r2SCAN on HSE06 geometries predicts that the point defect Ag(Al) in alpha-Al2O3 (R-3c) (charge 0, spin 1, about C3 symmetry, nucleus: O with 4 Al at 1.84 to 2.00 Å, 4.2 Å from the atom with the most spin, mean of 3 alike) (remark: in a test radical the isotropic part was over 25% off the all-electron value) has a ¹⁷O Fermi contact term of -3.23 MHz and an anisotropic part b of the ¹⁷O hyperfine interaction (A∥ = a_iso + 2b) of -1.33 MHz. DD-PBE0 on HSE06 geometries predicts that Co on Zr's site in monoclinic ZrO2 (P21/c) (charge -1, spin 2, about C1 symmetry, nucleus: O with 3 Zr at 2.11 to 2.21 Å and 1 Co at 2.33 Å, 2.33 Å from the atom with the most spin) has a ¹⁷O Fermi contact term of -7.36 MHz, an anisotropic part b of the ¹⁷O hyperfine interaction (A∥ = a_iso + 2b) of -2.35 MHz, a ¹⁷O quadrupolar coupling constant CQ of -1.29 MHz and a N↑ − N↓ in the atom's Voronoi cell of 0.043 electrons. PBEsol on HSE06 geometries predicts that the point defect Os(Hf) in monoclinic HfO2 (P2_1/c) (charge +3, spin 1/2, about C1 symmetry, nucleus: O with 1 Os at 1.84 Å and 2 Hf at 2.31 Å, 1.84 Å from the atom with the most spin) has a ¹⁷O Fermi contact term of -2.99 MHz, an anisotropic part b of the ¹⁷O hyperfine interaction (A∥ = a_iso + 2b) of -15.3 MHz, a ¹⁷O quadrupolar coupling constant CQ of -5.02 MHz and a N↑ − N↓ in the atom's Voronoi cell of 0.093 electrons.